{"compound": "N3≡Ga• + NH2 near the polar-face SiO2/GaN interface", "system": "SiO2/GaN interface 1, gallium-polar (0001) orientation of the GaN, 0.6 Å into the GaN", "method": "r2SCAN", "remark": "one site in one model; shallow levels aren't counted; a lower structure may be missing; the passivant also bonds to other atoms; its depth differs with its charge", "stable charge state q at EF = EV (GaN) [e]": 2, "thermodynamically stable charge state at EF = E_CBM in GaN [e]": 0.00}
{"compound": "breaking of the Si-Ge bond in a cluster model of SiGe, Si(GeH3)(OH)2-GeH3, on reaction with HF in the aqueous phase", "system": "associative attack at 1 molar etchant, with 6 more water molecules included explicitly", "method": "PBE0-D3(BJ)/SMD//B3LYP-D4", "remark": "this method missed its lab check; the change with temperature is unreliable; ωB97M-V's barriers for Ge and SiGe are far above those from measured etch rates", "log₁₀(k_TST/s⁻¹) per bond (80 °C, [etchant] = 1 M)": 2.6}
{"compound": "heavily doped InSb (F-43m) with 3.12% substitution of In by Ca ([Ca] = 4.5×10²⁰ cm⁻³)", "system": "periodic impurity array (q = 0), undoped r2SCAN+rVV10 latt. params., w/o SOC", "method": "TASK on r2SCAN geometries", "remark": "the same calculation in HSE06 missed its lab check", "calculated change in the gap between the host-like VBM and CBM on doping [eV]": 0.095}
{"compound": "cubic indium oxide", "system": "C atom occupying an O lattice site adjacent to a Ga atom occupying an In lattice site, charge +4, C1 symmetry, local vibrational mode: the 3rd highest of 3 found about its light atoms, mainly a stretch of Ga-C", "method": "r2SCAN", "remark": "the defect has a further local mode, which wasn't calculated", "proportion of the vibrational mode's kinetic energy carried by an O neighbour 1.27 Å away from the C of the defect (greater share of 2 such neighbours)": 0.35, "kinetic energy distribution (KED) fraction for the more weakly contributing of 2 O atoms located 1.27 Å from the defect C": 0.34, "kinetic energy distribution (KED) fraction for the C atom in the defect": 0.29, "mode KE fraction on one Ga (1.91 Å from defect C)": 0.03, "angular deviation from ⟨100⟩ of the motion of the carbon atom in the defect [°]": 15}
{"compound": "O-site F in amorphous In-Zn mixed oxide ([In]:[Zn] = 2:1)", "system": "at an O position whose bonds measured 1.96 and 2.04 Å to Zn and 2.13 and 2.20 Å to In before the defect was created", "method": "HSE06", "remark": "a learned potential made the glass; not checked against measurements; one site in one model", "Fermi level, counted upwards from the conduction band minimum, at which the ion takes two electrons and parts into a neutral O vacancy and a distant ion (charge +1) [eV]": 0.82}
{"compound": "F⁻ cleavage of the Si-O bond in Si(CH2CH2CF3)(CH3)2-OSiH3 in aqueous solution, a cluster representing a silylated oxide or low-k film", "system": "associative attack at 1 molar etchant, with 3 more water molecules included explicitly", "method": "LC-ωPBE-D3(BJ)/SMD//B3LYP-D4", "remark": "this method missed its lab check", "Δ‡G at 25 °C (greatest increase from the reactants or any preceding local minimum) [kJ mol⁻¹]": 97.1, "log₁₀(k_TST/s⁻¹) per bond (25 °C, [etchant] = 1 M)": -4.2}
{"compound": "a single Pd adatom on bare wurtzite ZnO(10-10)", "method": "transition-state theory on r2SCAN+rVV10", "remark": "this method missed its lab check on barriers", "rate constant k_hop(25 °C) per path, second easiest direction [s⁻¹]": 640, "rate constant k_hop(100 °C) per path, second easiest direction [s⁻¹]": 49000, "rate constant k_hop(250 °C) per path, second easiest direction [s⁻¹]": 7e+06, "rate constant k_hop(400 °C) per path, second easiest direction [s⁻¹]": 1.1e+08}
{"compound": "4H-silicon carbide", "system": "F atom occupying a C lattice site adjacent to a Ga atom occupying a Si lattice site, 4H polytype, charge 0, on the Si site with 4 C at 1.89 to 1.90 Å and the C site with 4 Si at 1.89 Å, atom: C with 3 Si at 1.85 to 1.87 Å and 1 Ga at 1.95 Å, 2.0 Å from the defect", "method": "PBEsol ΔSCF on r2SCAN geometries", "remark": "such values missed their lab check", "C 1s core-level shift relative to the same site in the perfect crystal [eV]": -0.17, "C 1s BE shift referenced to the mean over C sites in the pristine host [eV]": -0.19}